Task: estimate the HSE06@PBE result for a Cd₃SeTe₂(010) slab (Imm2, no. 44) (13.5 Å thick film).
Answer: computed band gap 1.7 eV